Computed values

Q: What does DFT-HSE06 give for a Si atom (bonded to 3 Si at 2.37 to 2.44 Å; 0.0 Å from the defect's centre; 0.8 Å into the Si from the interface) at a Si dangling bond (backed by three Si, a model of the Pb1 centre) (charge 0; spin moment 1 μB; 0.8 Å into the Si from the interface) in a stack of atomistic model 4 of SiO₂ on the (001) surface of silicon (remark: one small model of the interface)?
A: The ground-state Si partial charge from intrinsic atomic orbitals is -0.09 e.